Calculated properties

crystal, space group, case, functional, remark, result
wurtzite gallium(III) nitride, "P6₃mc, no. 186", "Mn-for-Ga substitution paired with a Li-for-Ga substitution, charge -2, spin 2, about Cs symmetry, nucleus: Li with 4 N at 2.02 to 2.16 Å, part of the defect, 3.07 Å from the atom with the most spin", PBEsol on HSE06 geometries, -, ⁷Li Fermi contact coupling A_iso 0.19 MHz; anisotropic ⁷Li hyperfine constant b (A∥ = a + 2b) 0.98 MHz; nuclear quadrupole coupling constant of lithium-7 -0.10 MHz; net spin within the atom's Voronoi cell 0.001 electrons
pristine Rh(111), -, "band of the in-plane vibration of H bonded to three Rh (the lower in wavenumber of 2 such; one mode per cell) at the reacting site after the step SiH2Cl* → SiH2* + Cl* (earlier: SiH2Cl2 dissociates at its bond to Cl), cell area 1.0 nm²", rev-vdW-DF2, not checked against measurements; the product may have lower forms, out-of-plane IR intensity per cell 0.0 km/mol
"bare NiSi(010), in the setting Pnma, whose b is the shortest axis", -, "W atom (bonded to 5 Cl, and to 2 Si and 2 Ni of the surface) of intact adsorbed WCl5, coverage 0.89 per nm²", PBEsol ΔSCF on r²SCAN+rVV10 geometries, "its lab check passed, but had no case like this; the thin slab distorts; the surface is metastable, as it has a lower form; its calibration, in a metal, may not carry over; at best metastable, as a reacted form is lower; about the mean of a spin-split line; less sure for a transition metal in a compound", "W 4f7/2 binding energy (referenced to the Fermi level, calibrated to one measured line) 31.92 eV"
outward diffusion of P at the Si/Ti-terminated Ti5Si3(0001) surface, -, "2.1 P atoms/nm², from its most stable site 2.15 to 4.3 Å deep to that up to 2.15 Å deep", RPBE on rescaled rev-vdW-DF2 geometries, not checked against measurements, overall energy barrier without zero-point correction 3.38 eV
the reaction SiCH2CHCH2* → CH2CHCH2* + Si* on Co/Si-terminated CoSi2(110), -, -, rev-vdW-DF2, not checked against measurements, ΔEr (each adsorbed species calculated separately) 0.20 eV
interstitial hydrogen in amorphous indium gallium zinc oxide (In:Ga:Zn = 3:1:2), -, 168-atom model no. 3, HISS + transition-state theory with r²SCAN prefactors, "a learned potential made the glass; the activation energy is too high, to judge by measurements; corrected for the glass's own relaxation", "log₁₀ Dq (cm² s⁻¹), q = +1, at 100 °C -20.0; log₁₀ Dq (cm² s⁻¹), q = +1, at 200 °C -15.9; log₁₀ Dq (cm² s⁻¹), q = +1, at 300 °C -13.2; log₁₀ Dq (cm² s⁻¹), q = +1, at 400 °C -11.4"
4H-carborundum, -, "Mg-for-Si substitution paired with a B-for-C substitution, 4H polytype, charge -1, on the C site with 4 Si at 1.89 Å and the Si site with 4 C at 1.89 to 1.90 Å, atom: Mg with 3 C at 2.05 to 2.06 Å and 1 B at 2.31 Å, part of the defect", r²SCAN ΔSCF, "such values missed their lab check, which had only other elements; the frozen core may make Mg's shifts 10 to 20% too large", Mg 2p BE shift referenced to the magnesium-on-silicon defect with charge -2 1.17 eV; initial-state contribution to the Mg 2p core-level shift relative to substitutional Mg on the Si site in charge state -2 1.22 eV; final-state relaxation contribution to the Mg 2p BE shift (reference: Mg on the Si sublattice at charge -2) -0.05 eV
β-Si₃N₄(0001) with 6.0 F and 6.0 NH per nm², -, "C atom (in C11H13Hf; bonded to H, 2 C and Hf; one of 10 alike) of reacted HfCp2Me2 (split into C11H13FHf (with F from the slab, with no bond to the surface) and CH3 (on Si)), adsorbed at an areal density of 0.67/nm²", r²SCAN ΔSCF on r²SCAN+rVV10 geometries, "its lab check passed, but had no case like this; other products may be lower", "EB(C 1s) (adsorbate-free surface E_vac = 0, calibrated to one experimental line) 290.00 eV"